Computed values

At the HSE06 level, InGaAlBSb4 (space group Pm) (remark: doubtful: it includes the strain energy of another functional's geometry) shows an energy relative to the composition-weighted average of InGaAl2Sb4 and InGaB2Sb4 in their Amm2 forms of 39.18 meV/atom.